Computed values

1. tetragonal HfO2 (P42/nmc) with La at 12.5% of cation sites, vacancies on 3.12% of O sites for charge compensation, and the dopants filling adjacent a-normal cation planes of the polar phase in turn, no applied stress or strain, modeled with a Hf28La4O62 cell: r²SCAN+rVV10 (remark: not checked against measurements; the tetragonal cell is distorted, and is tetragonal only on average) mean optical permittivity 4.69